Calculated properties

| compound | symmetry | case | method | remark | result |
|---|---|---|---|---|---|
| La2AgSi | P21/m | (010) surface, 6.6 Å film | DFT-r2SCAN | - | γ_surf 0.9 J m⁻² |
| Y8As4PSe3 | R-3m, No. 166 | v_Se⁰, calculated in a cell of 32 atoms | DFT-PBEsol | - | density of states within about 0.4 eV of the Fermi energy 0.312 states/eV per atom |
| MoCu4 | I4/mmm | (110) surface, 3.6 Å film | SG4 | - | density of states within about 0.2 eV of the Fermi energy 0.383 states/eV per atom |
| ordered PdAl0.9375Ga0.0625 | Fm-3m, No. 225 | - | DFT (LDA) | - | density of states within about 0.4 eV of the Fermi energy 0.334 states/eV per atom |
| MoHfSb | I4/mmm, No. 139 | Mo_Hf⁰, 30-atom supercell, referenced to the pure elements | optB88-vdW | doubtful: it includes the strain energy of another functional's geometry | defect formation energy 1.8 eV |
| L12 MnPt3 | Pm-3m | (311) surface, 7.0 Å film | DFT-r2SCAN | - | magnetization M 1.2 μ_B/atom |
| Ag4TeSe2S3 | C2/m | - | DFT-r2SCAN | - | volume 20 Å^3/atom |
| Mg3Hf2 | R-3m | (11-20) surface, 9.5 Å film | DFT (LDA) | - | work function Φ 3.0 eV |
| Y5CN4 | R-3m, No. 166 | v_Y⁰ (site 1 of 3), calculated in a cell of 30 atoms | DFT-HSE06 | - | density of states within about 0.4 eV of the Fermi energy 0.476 states/eV per atom |
| L21 AlCu2Ti | - | - | DFT-r2SCAN | - | density of states within about 0.4 eV of the Fermi energy 0.426 states/eV per atom |
| Nb2HfSi2 | - | (100)-oriented slab, ≈10-Å-thick layer, indices in the ordered crystal's lattice basis | DFT-r2SCAN | - | density of states within about 0.2 eV of the Fermi energy 0.689 states/eV per atom |
| CuCaSb | P6_3/mmc, No. 194 | v_Ca⁰, calculated in a cell of 24 atoms | DFT-r2SCAN | - | density of states within about 0.4 eV of the Fermi energy 0.329 states/eV per atom |